Calculated properties

Pt<sub>2</sub>IrNb<sub>3</sub> (#123) was studied in DFT-r2SCAN, where its resistivity ρ at 300 K equals 16.4 μΩ cm.
NbV3CN3 (P3m1) (on the lattice of NbW3CN3) was studied in DFT-r2SCAN, where its resistivity ρ at 300 K equals 65.7 μΩ cm.
GaMo<sub>2</sub> (#139) was studied in DFT-PBEsol, where its resistivity ρ at 300 K equals 53.5 μΩ cm.
Within DFT-PBEsol, Sc3InO (Pmmm) is found to have a resistivity ρ at 300 K of 27.4 μΩ cm.
Within DFT-PBEsol, Au<sub>5</sub>Ca (#191) is found to have a resistivity ρ at 300 K of 11.7 μΩ cm.
Ni3Sn-type lanthanum trialuminide (#194) was studied in DFT-PBEsol, where its resistivity ρ at 300 K equals 24.9 μΩ cm.
Within DFT-PBEsol, Cd<sub>2</sub>Ba (#227) (at the lattice parameters of BaIn<sub>2</sub>) is found to have a resistivity ρ at 300 K of 98.8 μΩ cm.
ZrHfCSe (#187) was studied in DFT-r2SCAN, where its resistivity ρ at 300 K equals 17.9 μΩ cm.